Simulation summary

Ni at the Cu(111)/β-Si₃N₄(0001) coincidence interface, most stable interstitial site, one solute atom per 0.50 nm², matched at 9:1 surface cells, rotated by 0°, Si3N4 strained by -0.3% and -0.3% by r²SCAN (remark: not checked against measurements; an idealized interface, with no sites tried inside the Si3N4) → segregation energy from a substitutional site in bulk Cu (negative if bound) 0.37 eV
amorphous Al₂O₃ with a surface fluorine density of 7.2 nm⁻², surface F atom (bonded to Al; 0.4 Å above the adsorbate-free surface's top heavy atom) beside intact adsorbed ClF3, coverage 0.90 per nm² by HSE06 ΔSCF on r2SCAN+rVV10 geometries (remark: its lab check passed, but had no case like this; one small patch, and a learned potential made the glass; the surface is metastable, as it has a lower form; partly dissociated, with a bond stretched by over 18%; a bond of the surface opens) → core-level F 1s binding energy (from the vacuum level of the adsorbate-free surface, calibrated to one measured line) 692.13 eV